Calculated properties

- AgMnNaTe2 (space group #8): N12-SX maximum site-projected spin moment 4.269 μ_B
- Fe4O13P5 (space group #2): HSE06 hybrid DFT (remark: not the ground state; doubtful: the cells may be in different spin or electronic states, so their differences needn't come from the stated change) maximum site-projected spin moment 4.148 μ_B
- F6IrLiRb (space group #149): r2SCAN meta-GGA maximum site-projected spin moment 0.582 μ_B
- stibivanite (Sb2VO5) (space group C2/c), spins alternating (001) planes: LDA+U maximum site-projected spin moment 1.007 μ_B